First-principles data

Compound	Space group	Case	Theory	Remark	Result
Au (111) surface	Im-3m, #229	16.2 Å film	DFT (PBE)	-	N(E) within ~0.2 eV of EF 0.272 states/eV per atom
ordered Mg0.25Cd0.25Zn0.5O (010) surface	Amm2, #38	8.0 Å film	DFT (PBE)	-	surface energy 1.80 J/m2
inverse perovskite Ca3OPb	-	substitutional Mn on the Pb site, 1 in 8	HSEsol	-	highest spin magnetic moment among all atomic sites 4.149 Bohr magnetons
ordered PtSe1.75Te0.25	Cm, #8	isolated sheet, 1 layer	optB88-vdW	doubtful	electron affinity 4.87 eV